DFT results

HISS+SOC gives YScCuAg in P4mm (on the lattice of YScAuAg) a calculated band gap of 0.00 eV.
PBEsol predicts that Cd5ZnSeS3Te2 in Cm (-1% biaxial strain in the (010) plane) (remark: without LO-TO splitting) has a highest-frequency Γ mode without LO–TO splitting of 298 cm-1.
MACE-MPA-0 (machine-learned potential) gives ScCd3AlO6 in R3m (at 4 GPa) a volume of 13.4 Å³ per atom.
PBEsol predicts that TlHBr in Immm has a calculated lowest direct band-gap energy E_dir of 2.593 eV.